Calculated properties

Formula, Theory, Distance to the closest Ni atom at the energetically most favorable site [Å], Height above the topmost atom of the clean surface at the most stable adsorption site [Å], Bader charge at the most stable site [e], Absolute Hirshfeld spin moment of the adatom at its most stable site [μB]
one adsorbed Pt atom on an Ni(100) substrate, RPBE, 2.47, 1.72, -0.46, 0.43